First-principles data

According to DFT-r2SCAN, SmNiSi₃ in No. 65 has a ΔHf of -0.70 eV/atom.